With GGA-PBEsol, we obtain for Siᵢ diffusion in BN (space group No. 216) (path: the lowest for long-range travel, charge +2) (remark: a rival form or path lies close; not checked against measurements) a lowest principal component of the activation elastic dipole tensor, transition state minus the orientation average of the ground state (positive if the crystal expands) of -16.2 eV, a middle principal value of the elastic dipole difference between the transition state and the orientational average of the ground state, positive for expansion of -12.0 eV and a largest eigenvalue of ΔPij = Pij(saddle) − ⟨Pij(ground state)⟩ averaged over orientations (positive for lattice expansion) of 16.9 eV.
Calculations on titanium diffusion by exchange with a vacancy in RuAl (space group No. 221) (starting from Ti on Ru's site and a vacancy of Ru, whose lowest pair has Ti moved to Al's site) with PBEsol on r²SCAN geometries (remark: the same calculation in r2SCAN missed its lab check; an upper bound) yield an activation energy for diffusion with a frozen-in vacancy concentration of 2.07 eV.
Calculations on silver on the indium site (AgIn) in InAlP₂ (space group No. 115) with HSE06 hybrid DFT (remark: less sure for a partly filled d or f shell) yield a donor level (+/0) above Ev of 0.12 eV, a donor level (+/0) below Ec of 2.15 eV, an acceptor level (0/−) above Ev of 0.51 eV, an acceptor level (0/−) below Ec of 1.76 eV, a double acceptor level (−/2−) above Ev of 1.01 eV and a double acceptor level (−/2−) below Ec of 1.25 eV.
Calculations on gaseous GaCp3 (name: tris(cyclopentadienyl)gallium) with binary-encounter-Bethe (BEB) theory on Hartree-Fock orbitals with an ωB97M-V threshold (remark: not checked against measurements) yield a σ_ion (total, electron impact, 10 eV) of 1.50 Å², a σ_ion (total, electron impact, 12 eV) of 3.69 Å², a σ_ion (total, electron impact, 15 eV) of 7.03 Å², a σ_ion (total, electron impact, 20 eV) of 14.1 Å², a σ_ion (total, electron impact, 30 eV) of 24.9 Å² and a σ_ion (total, electron impact, 50 eV) of 33.8 Å².
Calculations on an O atom (bonded to S) of intact adsorbed MeSO3H on bare W(110) (coverage 0.88 per nm²) with r²SCAN ΔSCF on r²SCAN+rVV10 geometries (remark: its lab check passed, but had no case like this; at best metastable, as a reacted form is lower; a charge-transfer final state, so the main line may lie higher) yield a BE(O 1s) relative to the Fermi edge with single-line experimental calibration of 532.56 eV.
With r²SCAN+rVV10//rev-vdW-DF2, we obtain for the HCl* → Cl* + H* step on Al-terminated Al₃Ta(110) carrying a preadsorbed chlorine density of 8.6 per nm² (1.4 nm² cell) (remark: the same calculation in rev-vdW-DF2 missed its lab check on clean surfaces' barriers; the surface itself rearranges; the layer has a lower arrangement that the search missed; may include a further rebuilding of the surface) an activation barrier relative to the adsorbed reactant of 0.77 eV.
Calculations on the etch step SOCl2(g) → Cl (on 1 Ga) + SOCl (on 1 As) (SOCl2 breaking its S-Cl bond) on bare (110)-oriented GaAs substrate (1.35 nm² cell) with r²SCAN+rVV10 yield a change Δp in the outward component of the cell's electric dipole moment from the starting surface to the activated complex of -0.16 e Å and a μ⊥(products adsorbed) − μ⊥(initial surface) per cell, positive toward the vacuum of -0.25 e Å.
With transition-state theory on HSE06-D3(BJ)//r²SCAN+rVV10, we obtain for the reaction (O)2Si(SiCl3)Cl* + H2O → (O)2Si(SiCl3)(OH)* + HCl (co-reactant's ligand exchange; following O-H* + Si2Cl6 → O-Si(SiCl3)Cl2* + HCl and then O-H* + O-Si(SiCl3)Cl2* → (O)2Si(SiCl3)Cl* + HCl; the grafted Si is bonded to two O of the surface; SiCl3 = trichlorosilyl) on OH-functionalized amorphous SiO₂ (4.1 groups/nm²) (1.45 nm² cell) (remark: r2SCAN+rVV10 missed its lab check on barriers; a higher saddle may lie on the way; one patch of a glass that a learned potential made) a log10(r/s⁻¹) per free site from the gas at 1 Torr and 100 °C of -3.2, a log10(r/s⁻¹) per free site from the gas at 1 Torr and 200 °C of -2.3, a log10(r/s⁻¹) per free site from the gas at 1 Torr and 300 °C of -1.7, a log10(r/s⁻¹) per free site from the gas at 1 Torr and 400 °C of -1.2, a log10 of the first-order rate constant in s⁻¹ for barrier crossing from the adsorbed state at 100 °C of 0.8 and a log10 of the first-order rate constant in s⁻¹ for barrier crossing from the adsorbed state at 200 °C of 3.0.
Calculations on a Si atom (in Cl5Si2; bonded to 2 Cl and Si, and to O of the surface) of the adsorbed product of the step O-H* + Si2Cl6 → O-Si(SiCl3)Cl2* + HCl (SiCl3 = trichlorosilyl) on hydroxylated hexagonal La₂O₃(0001) (10.0 OH/nm²) (coverage 0.83 per nm²) with HSE06 ΔSCF on r²SCAN+rVV10 geometries (remark: its lab check passed, but had no case like this; one of several forms of this termination; the surface is metastable, as it has a lower form; the product may have lower forms; a little less sure, as it converged slowly) yield a Si 2p3/2 core ionization energy (relative to the vacuum level of the surface with no adsorbate, calibrated using one experimental peak) of 105.56 eV.
Calculations on thermal ALD of TiSi on Si-terminated TiSi(210) (axes b < c < a) from Ti(N(CH3)2)3Cp, then Si2H6 (doses: 10 Pa for 2 s then 100 Pa for 10 s, with 5 s purges) with a mean-field microkinetic model on optB88-vdW//rev-vdW-DF2 (worse than guessing on published processes) (remark: this model missed its lab check; the model has no sink for the precursor's carbon, so any that stays limits growth; no growth of TiSi, with solid SiC favoured; that may be false, as this functional puts deposition too far uphill) yield a net areal density of Si atoms added per cycle at 100 °C of 0.00 atoms/nm², a net areal density of Ti atoms added per cycle at 100 °C of 0.00 atoms/nm², a net areal density of Si atoms added per cycle at 200 °C of 0.00 atoms/nm², a net areal density of Ti atoms added per cycle at 200 °C of 0.00 atoms/nm², a net areal density of Si atoms added per cycle at 300 °C of 0.00 atoms/nm² and a net areal density of Ti atoms added per cycle at 300 °C of 0.00 atoms/nm².
Calculations on adsorbed H₂ on the Al-terminated ZrAl₃(110) slab in the D0₂₃ structure with detailed balance with unit sticking on r²SCAN+rVV10//rev-vdW-DF2 (remark: the same calculation in rev-vdW-DF2 missed its lab check on binding energies) yield a log10 of the desorption rate constant in s⁻¹ at 200 °C of 11.5, a log10 of the desorption rate constant in s⁻¹ at 300 °C of 11.4 and a log10 of the desorption rate constant in s⁻¹ at 400 °C of 11.4.
With GGA-PBEsol, we obtain for ZB GaN containing 16.7% beryllium and 16.7% germanium (cation basis) (stress-free, one quasi-random Ga32Be8Ge8N48 cell) (remark: not checked against measurements) a unit-cell edge length a of 4.404 Å.
Calculations on the recoil ejection of Cl from the surface of amorphous InGaZnO₄ slab, bare before 0.9 HCl per nm² were added (kick along the outward normal to the Cl atom, which has 2 Cl-Zn bonds to the surface and is outermost, 1.16 nm² cell at 0 K) with r2SCAN meta-GGA (remark: a learned potential made the glass) yield an average Cl-Zn bond length to the surface before the kick of 2.36 Å, an initial Bader charge of the Cl recoil atom of -0.62 e and a mean Bader charge on the bonded Zn neighbors before the kick of 1.27 e.
Calculations on a dangling bond of Ge3≡Ge• type near the Ge(001)/GeO₂ interface (0.9 Å into the Ge from interface 1, total charge 0, reaction: among the atoms of Ge• + NH3, a step that breaks Ge-Ge and N-H and forms Ge-H and Ge-N) with LC-ωPBE (remark: one path at one site in one model; a more direct path may be much lower; an end point may not be fully relaxed; may include a change elsewhere in the stack; more than one step, with one saddle converged; not checked against measurements) yield an apparent activation energy relative to the separated neutral dangling bond and gas-phase NH₃ of 2.01 eV.
Calculations on an In atom (with a share of the trapped electrons; neighbours O at 2.10, 2.14, 2.15 and 2.24 Å; nearest metal Zn at 2.85 Å; 4.5 Å from the defect) at interstitial H (charge -1; as a hydroxyl; nearest metals In at 2.6 Å, Zn at 2.6 Å, Zn at 2.6 Å, In at 2.7 Å and In at 2.8 Å) in amorphous In-Ga-Zn oxide (In:Ga:Zn = 2:1:2) with HSE06 on r²SCAN geometries (remark: such values missed their lab check, which had only other elements; a learned potential made the glass; it may ionize in a larger cell; metals trap two of the electrons, and in HSE06 such forms are almost never as stable as charge +1) yield a ¹¹⁵In quadrupolar coupling constant C_Q of 262 MHz and an EFG asymmetry parameter η of 0.66.
With r2SCAN meta-GGA, we obtain for H diffusion along the Σ13 (320)[001] symmetric tilt grain boundary in fcc Cu (remark: this method missed its lab check) a diffusion activation energy along [001], including any defect formation of 0.22 eV, a diffusion activation energy along [23̄0], including any defect formation of 0.62 eV, an activation energy in the easiest direction minus the bulk value of -0.15 eV and a minimum Qgb plus segregation energy, relative to lattice diffusion of -0.40 eV.
With HSE06 ΔSCF on r²SCAN+rVV10 geometries, we obtain for a C atom (bonded to O and Co) of intact adsorbed CoCp(CO)2 on bare (101̄0) face of GaN (coverage 1.01 per nm²) (remark: its lab check passed, but had no case like this; less sure, as electrons probably drifted into a level that the hole pulls down) a C 1s core ionization energy (relative to the vacuum level of the surface with no adsorbate, calibrated using one experimental peak) of 292.39 eV.
With rev-vdW-DF2, we obtain for an ordered monolayer of the thiol C18H38S (R-SH → RS* + ½ H2, R = octadecyl) on bare CoSi2(111), ending in a Si-Co-Si trilayer (5.47 molecules per nm², 2 per cell) (remark: this kind of calculation missed its lab check) a monolayer thickness d between the uppermost atoms of the uncoated substrate and of the molecules, neglecting H of 20.6 Å.
Calculations on a ferroelectric Pca2_1 ZrO₂(001) film sandwiched between W(110) electrodes under short-circuit conditions (8 cation planes thick, bcc W strained to fit the film, abrupt single-domain model, polarization counted from cubic fluorite, with 1 O added for each outermost cation at its top interface) with RPBE on r²SCAN+rVV10 geometries (remark: not checked against measurements; such voltages were far off in lab checks, mostly with the wrong sign) yield a Vbi at D = 0 (top electron barrier minus bottom) of -0.14 V.
Calculations on cleavage along the (111) plane of ZrN (space group No. 225) (cut between atomic planes 1.32 Å apart, with N outermost on one side and Zr on the other) with PBEsol on rescaled r²SCAN geometries (remark: not checked against measurements; may be of another magnetic state) yield a work of cleavage into two relaxed (1×1) surfaces of 6.50 J/m², an ideal work of separation W_sep to create two unrelaxed surfaces of 9.72 J/m² and a maximum traction under rigid separation (estimated at the r2SCAN peak-traction opening) of 56.6 GPa.
Calculations on a Si atom (in H8NSi3; bonded to 2 H and N, and to O of the surface; Si-N 1.76 Å, Si-surface O 1.69 Å) of reacted trisilylamine (split into H8NSi3 (on O and Zn) and H (on Zn)) on hydroxylated wurtzite ZnO(0001) with a bridging OH density of 5.6 × 10¹⁴ cm⁻² (coverage 0.92 per nm²) with r²SCAN on r²SCAN+rVV10 geometries (remark: the slab has an unscreened polarization field; other products may be lower) yield a Q_Bader of Si (ground state) of 2.87 e, a Bader atomic charge q(Si) in the core-hole final state, hole charge counted of 2.35 e and an increase in the adsorbate's Bader electron population with the core hole (an overestimate of the charge transfer) of 0.35.
Calculations on the reaction O(surface) + 2 HCl(g) → 2 Cl(surface) + H2O(g) on initially clean α-MoO₃(010) surface with 3.1 O atoms per nm² each replaced by 2 Cl (1.29 nm² cell) with RPBE//r²SCAN+rVV10 (remark: not checked against measurements; a rebuilt layer, which a real surface needn't reach; the slab may be too thin) yield an average reaction energy from zero to this coverage of 0.03 eV and a mean differential reaction energy over the coverage step from 1.5 per nm² to this coverage of -0.81 eV.
Calculations on nickel on the zirconium site (NiZr) in monoclinic ZrO₂ (charge +2, spin 1, about C1 symmetry, nucleus: O with 1 Ni at 1.86 Å and 2 Zr at 2.11 to 2.17 Å, 2.59 Å from the atom with the most spin) with r²SCAN on HSE06 geometries (remark: a lower, rearranged state exists) yield an oxygen-17 quadrupole coupling constant (QCC) of -7.53 MHz and a Voronoi atomic spin population ρ of 0.035 electrons.
With HSE06 on r²SCAN geometries, we obtain for a Zn atom (bonded to 4 O; 3.50 Å from the defect) at interstitial H (charge -1; as a hydroxyl; nearest metals Ga at 2.5 Å, Zn at 2.6 Å, Ga at 2.7 Å, Zn at 2.7 Å and Zn at 2.9 Å) in a-Ga-Zn-O (cation ratio Ga:Zn = 2:1) (remark: such values missed their lab check; a learned potential made the glass; metals trap two of the electrons; includes a lasting rearrangement of the glass) an electric quadrupole interaction constant C_Q(⁶⁷Zn) of 11.2 MHz.
Calculations on random substitution of ruthenium by cobalt in Ru (space group No. 194) (3.1 per 100 lattice sites, begun with parallel moments) with GGA-PBEsol yield a crystallographic density Dx of 12.6 g/cm³ and a volume change relative to the perfect crystal with the same number of lattice sites (uncertainty at least 0.5 percentage points) of -0.7 %.
Calculations on a wurtzite-phase Al₀.₆₇Sc₀.₃₃N(0001) layer between two molybdenum (110) contacts held at the same potential (8 cation planes thick, ordered alloy with zigzag chains of the rarer cation, at -1% biaxial strain, bcc Mo strained to fit the film, abrupt single-domain model) with r²SCAN+rVV10 (remark: the same calculation in HSE06 missed its lab check; the electrode is strained by up to 5.3%) yield an electron injection barrier at the electrode from which the polarization points away of 1.02 eV, an electron barrier height for polarization directed toward the interface of 0.92 eV, a hole barrier height for polarization directed away from the interface of 2.31 eV and a hole Schottky barrier height with polarization pointing toward the interface of 2.41 eV.
Calculations on an O atom (bonded to 3 In and 1 Zn at 2.04 to 2.25 Å) in a-In-Zn-O (cation ratio In:Zn = 1:3) (defect-free, quenched sample 6) with r2SCAN meta-GGA (remark: such values missed their lab check; a learned potential made the glass) yield an oxygen-17 quadrupolar coupling C_Q of 2.26 MHz and an EFG asymmetry parameter η of 0.65.
Calculations on an O vacancy holding one H (charge +1) in amorphous In-Ga-Zn oxide (In:Ga:Zn = 3:1:2) with r2SCAN meta-GGA (remark: not checked against measurements; a learned potential made the glass; without the cell's charged background, about 0.2 eV higher per unit of positive charge; with the core hole its sign may differ; some sites aren't minima in HSE06; some sites include a lasting rearrangement of the glass) yield an initial-state O 1s BE shift (avg. over O within 4 Å of the defect vs. same atoms without it, avg. of 21 sites) of 0.08 eV, an O 1s core-level shift ΔEB in the initial-state approximation, averaged over all O within 4 Å of the defect and referenced to those atoms without the defect (lowest value among 21 sites) of -0.20 eV and an initial-state O 1s ⟨EB(with defect) − EB(without defect)⟩ over the same O atoms within 4 Å of the defect (maximum of 21 sites) of 0.23 eV.
Calculations on the surface reaction CO₂_ads → CO_ads + O_ads on Ir(211) with 9.1 × 10¹⁴ cm⁻² of preadsorbed O (1.09 nm² cell) with RPBE//rev-vdW-DF2 (remark: not checked against measurements; the layer rearranges into a higher form than its reference, and a lower one may exist; the layer has a lower arrangement that the search missed; the search may have missed a lower arrangement of the layer) yield a reaction energy with each species adsorbed separately of 1.01 eV.
Calculations on the reaction CH3CH2OH* → CH3CHOH* + H* on Rh(111) precovered with 1.9 (Cp) per nm² (1.57 nm² cell) with r²SCAN+rVV10//rev-vdW-DF2 (remark: the same calculation in rev-vdW-DF2 missed its lab check on clean surfaces' barriers; any barrier to entering the layer is left out; the slab's lower magnetic state isn't used) yield a transition-state energy relative to the gas-phase reactant of -0.15 eV.
Calculations on a Cl atom (bonded to W, and to Ni of the surface) of intact adsorbed WCl6 on bare NiAl(110) (coverage 1.08 per nm²) with r²SCAN ΔSCF on r²SCAN+rVV10 geometries (remark: not checked against measurements; partly dissociated, with a bond stretched by over 18%; may be in another magnetic state; at best metastable, as a reacted form is lower) yield a Cl 2p3/2 binding energy shift relative to Cl bonded to W in gas-phase WCl₆ (work function of the adsorbate-free surface added) of -2.05 eV, a Cl 2p3/2 BE shift, initial-state part (adsorbate-free surface WF added, reference: Cl bonded to W in gas-phase WCl₆) of 0.22 eV and an electronic relaxation part of the work-function-corrected chlorine 2p3/2 XPS shift vs. Cl attached to W in WCl₆ vapour (Φ of the adsorbate-free surface added) of -2.27 eV.
With RPBE molecular dynamics, we obtain for one impact of a neutral 25 eV Ar atom on β-Si₃N₄(0001) with 6.0 nm⁻² surface Si–H species and 6.0 nm⁻² NH (incident along the normal, on a line that passes 0.10 Å from H 0.6 Å above the top and 0.53 Å from N 0.2 Å below the top, slab at 0 K) (remark: not checked against measurements; one trajectory, not a mean) a number of unhealed bond breaks in the slab of 0.00.